* InGaZnO₄ (amorphous, low density, 5.53 g/cm³), Zn atom (bonded to 4 O; to 3 O without the defect; 3.53 Å from the defect) at an O vacancy holding one H (charge +1; as H on metal; the missing O was bonded to 2 In, 1 Ga and 1 Zn; nearest metals Ga at 1.8 Å, In at 2.2 Å, In at 2.6 Å, Zn at 3.6 Å and Zn at 3.7 Å): HSE06 on r²SCAN geometries (remark: such values missed their lab check; a learned potential made the glass; includes a lasting rearrangement of the glass) ⁶⁷Zn NQCC (C_Q) -34.9 MHz